r2SCAN+rVV10 gives the reaction Si-H* + CoCp2 → Si-Co(C5H5)* + CpH (ligand exchange on a hydrogen-ended surface) on Si(100)-(2×1), with one H on each dimer atom (1.18 nm² cell) a zero-point energy correction to the activation energy from the adsorbed state of -0.05 eV, a ΔZPE of the transition state relative to the separated reactants of -0.04 eV and a zero-point vibrational contribution to ΔE_ads in the pre-reaction state of 0.01 eV.
PBE0-D3(BJ)/SMD//B3LYP-D4 gives the attack of aqueous OH⁻ on the SiGe cluster model SiH₂(OH)-Si(SiH₃)₂GeH₃ with cleavage of the Si–Si bond (3 further explicit waters, etchant at 1 mol/L, associative path) (remark: this method missed its lab check) a ΔGRC relative to isolated reactants (T = 25 °C) of -15.1 kJ mol⁻¹, a G(TS1) − G(separated reactants) for Si–O formation at 25 °C of 46.2 kJ mol⁻¹, a G_rel of the 1st intermediate (adduct, T = 25 °C, referenced to separated reactants) of 6.8 kJ mol⁻¹, a relative Gibbs energy of TS2 (Si-Si cleavage, 25 °C, separated reactants = 0) of 8.6 kJ mol⁻¹, a G_rel of intermediate 2 after bond scission and attachment of a new group to the center (25 °C, reference: separated reactants) of -36.9 kJ mol⁻¹ and a TS3 free energy referenced to the free reactants (H transfer, 25 °C) of -17.1 kJ mol⁻¹.
LAK on r2SCAN geometries predicts that an O atom (bonded to 1 Ga and 3 Zn; 3.46 Å from the defect) at an O vacancy holding two H (charge +2; as one H on metal and a hydroxyl; the missing O was bonded to 3 In and 1 Ga; nearest metals Ga at 1.8 Å, In at 2.3 Å, In at 2.5 Å, In at 2.5 Å and Ga at 3.6 Å) in amorphous In-Ga-Zn oxide (In:Ga:Zn = 2:1:2) (remark: such values missed their lab check; a learned potential made the glass) has an electric quadrupole coupling constant C_Q of the O-17 nucleus of -1.77 MHz.
ωB97M-V//ωB97X-D3(BJ) predicts that the gas-phase ion-pair formation e⁻ + TiCl(OH) → TiCl⁺ + OH⁻ + e⁻ (remark: not checked against measurements) has a thermodynamic energy threshold E_thr at 0 K of 10.44 eV.
r2SCAN ΔSCF on HSE06 geometries gives the mean line of the regular Si atoms inside the amorphous SiO2 on the channel's lower face in a stack of HfO₂/N-incorporated SiO₂ on (001) silicon (remark: one small model of the interface; the frozen core made Si's shifts 12% too large in test molecules; includes this model's interface dipole) a core-level shift (CLS) of Si 2p from its mean binding energy at interior sites of the silicon layer of 3.86 eV.
RPBE on r2SCAN+rVV10 geometries predicts that the Pt(111)/w-Al₀.₆₇Sc₀.₃₃N(0001)/Pt(111) capacitor in short circuit (8 cation planes thick, ordered alloy with zigzag chains of the rarer cation, fcc Pt strained to fit the film, abrupt single-domain model, with Si in place of all the outermost cations at its top interface, polarized away from the top interface) (remark: not checked against measurements) has a ΔΦBn (top interface, vs. stoichiometric interface) of -0.11 eV.
PBE0-D3(BJ)//ωB97X-D3(BJ) predicts that gaseous OsO2⁺ (doublet, cation of: osmium dioxide) has an Eel(quartet) − Eel(doublet) of 0.12 eV.
optB88-vdW//rev-vdW-DF2 predicts that MoZn₇ (Fm3̄m) (remark: not checked against measurements) has an E_f of -0.01 eV per atom.
HSE06 gives a missing N atom near the SiO₂-on-Si₃N₄ interface (3.6 Å into the amorphous Si3N4 from interface 2, at a site bonded to 3 Si, Fermi level at the VBM of amorphous Si3N4, against N2 molecules) (remark: one site in one model; not checked against measurements) a formation energy (q = 0) of 3.88 eV, a formation energy (q = -1) of 6.80 eV and a formation energy (q = -2) of 10.58 eV.
transition-state theory on rev-vdW-DF2//r2SCAN+rVV10 gives bis(ethylcyclopentadienyl)ruthenium adsorbed on a full inhibitor layer of trimethoxy(propyl)silane (bound by Si(nPr)(OMe)3 → SiC5H13O2* + CH2O* + ½ H2; 2.0 per nm²) on clean tungsten (110) surface (1.48 nm² cell) (remark: not checked against measurements; with estimated vibrations) an Arrhenius activation energy Ea,des for desorption of the intact molecule, T = 250 °C of 0.81 eV, a base-10 logarithm of the rate constant for desorption of the intact molecule in s⁻¹ at 150 °C of 8.6, a base-10 logarithm of the rate constant for desorption of the intact molecule in s⁻¹ at 250 °C of 10.5 and a base-10 logarithm of the rate constant for desorption of the intact molecule in s⁻¹ at 350 °C of 11.7.
r2SCAN+rVV10 gives SiH(NMe2)3 adsorbed on hydroxylated anatase TiO2(001), with 4.7 terminal OH per nm² (coverage 0.78 per nm², reacted: its Si on 1 O, rearranged, and in the adsorbate 1 Si-H bond opened and 1 N-H bond formed, and in the surface 1 O-H bond opened and 1 O-H bond formed) (remark: not checked against measurements; electrons probably enter the slab's conduction band, so it's sensitive to the cell and method; the real surface's reconstruction is left out; other products may be lower) a reactive adsorption energy relative to the gas-phase molecule (negative = exothermic) of -1.45 eV.
LAK gives Sr2N (R-3m) (r2SCAN structure) (remark: without dispersion, so weakly bound layers or chains may lie too far apart) a product of bulk resistivity and electron mean free path for current along a, with constant mean free path of 26.1 ×10⁻¹⁶ Ω m², a (ρ₀λ)_c, constant mean free path of 291 ×10⁻¹⁶ Ω m² and a product of bulk resistivity and electron mean free path ρ0λ (constant λ, conductivity averaged over directions) of 37.4 ×10⁻¹⁶ Ω m².